First-principles data

SrCaF2 in R-3m by vdW-DF-cx (remark: doubtful: the average over energy may be far from the value at the Fermi level itself, and can even change the other way) → density of states within about 0.4 eV of the Fermi energy 0.323 states/eV per atom
(101̄0)-oriented hexagonal Hf₃PtAl₃Ge₂ surface in P6̄2m, 5.9 Å film by HSE12s → work function Φ 3.54 eV
rhombohedral Ba₂LaTaO₆ in R3̄, tantalum-site scandium (ScTa), 1 in 4 by PBEsol → substitutional energy 4.26 eV
(100)-oriented tetragonal ZrCuGeAs surface in P4/nmm, 5.5 Å film by LDA (remark: doubtful: it includes the strain energy of another functional's geometry) → surface energy 1.88 J m-2
NbRu2Pt in P4/mmm, neutral Pt-on-Nb antisite, 32-atom cell, from the pure elements by PBEsol → formation enthalpy 2.44 eV
orthorhombic CaBi₂O₄ in Fdd2 by PBEsol → polycrystalline transverse sound velocity 1.956 km s⁻¹, Debye temperature from elastic constants 259.1 K
(100)-oriented tetragonal HfPdCuSi₂ surface in I4̄m2, 5.6 Å film by r2SCAN+D3(BJ)-ATM+SOC → density of states within about 0.2 eV of the Fermi energy 0.688 states/eV per atom
(110)-oriented tetragonal TiTa₂NbC₄ surface in P4/mmm, 11.0 Å film by PBEsol → work function Φ 3.73 eV
TaMoS3Se in P-3m1, neutral Ta-on-Mo antisite, 36-atom cell by HSE06 → density of states within about 0.4 eV of the Fermi energy 0.340 states/eV per atom
Ta₂AlC MAX phase, aluminum-site silicon (SiAl), 1 in 8 by r2SCAN → density of states within about 0.4 eV of the Fermi energy 0.321 states/eV per atom
B1 PuSb by BLYP (remark: doubtful: it includes the strain energy of another functional's geometry) → E_f -0.73 eV atom⁻¹; vs observed: formation enthalpy = -150 kJ/mol (298 K)
PdBiSe in P213, neutral H interstitial, 24-atom cell by r2SCAN+SOC → density of states within about 0.4 eV of the Fermi energy 0.406 states/eV per atom
tetragonal Ni₄S in P4̄2₁c by PBEsol (remark: without LO-TO splitting) → highest Γ-point phonon frequency 407 1/cm
rhombohedral CaI₂ in R3̄m, iodine-site tellurium (TeI), 1 in 24 by r2SCAN → calculated widest DOS gap near the Fermi level E_F 2.740 eV, calculated HOMO-LUMO energy gap ΔE_HL 0.806 eV; vs observed: undoped CaI2 (P-3m1): band gap = 6.0 eV
Mo2Ga2C in P63/mmc, Sn substituting for Ga, 1 in 16 by r2SCAN → substitutional energy 0.32 eV
orthorhombic Ni₆Co₄CuAl in Imm2 by r2SCAN → density of states within about 0.4 eV of the Fermi energy 0.791 states/eV per atom, near-E_F spin polarization -61.57 %, max. atomic spin moment m_s 1.955 μ_B
(110)-oriented orthorhombic ordered Si₀.₅Ge₀.₂₅Sn₀.₂₅ surface in Fmm2, 13.0 Å film, hydrogen-capped by mTASK → valence band maximum below the vacuum level 4.52 eV
AgIn4AlSe8 in P-42m, neutral Se vacancy (next to 1 Al and 2 In), 28-atom cell, from the pure elements by LDA (remark: doubtful: it includes the strain energy of another functional's geometry) → formation enthalpy 2.28 eV
tetragonal AuCu₄ in I4/m by r2SCAN+SOC (remark: doubtful: it includes the strain energy of another functional's geometry) → E_f -0.03 eV atom⁻¹
SrHgO₂, film with its surfaces parallel to the (112̄0) planes, about 12 Å thick by HSEsol → calculated minimum direct energy gap 3.744 eV
SrCaMgPSb in Cmc21, neutral Sr vacancy, 30-atom cell, from the pure elements by LAK (remark: doubtful: it includes the strain energy of another functional's geometry) → formation enthalpy 4.38 eV
triclinic Mn₃AlTe₆ in P1 by r2SCAN → density of states within about 0.4 eV of the Fermi energy 0.438 states/eV per atom, near-E_F spin polarization 40.71 %, max. atomic spin moment m_s 3.913 μ_B
(001)-oriented tetragonal CoNi₄ surface in I4/m, 3.5 Å film by PET-OMat-S (machine-learned potential) → surface energy 2.40 J m-2
monoclinic TeS₂ in C2 by RPA@r2SCAN (remark: doubtful: the cell and its end members may not have kept one structure) → mixing enthalpy (reference states: S and Te, both in space group P3221) 12.24 meV/atom